Simulation summary

r²SCAN predicts that H interstitial in amorphous InGaZnO4 (total charge +1, hydroxyl with metal–O distances 1.93 Å (Zn), 2.13 Å (In), 2.17 Å (Zn), H lying 1.81 Å from the nearest other O) (remark: a learned potential made the glass; this method's wavenumbers just missed their lab check) has a harmonic O-H stretch wavenumber of 3469 cm-1, a O-H bond length of 0.979 Å and a Bader charge of H of 0.61 e.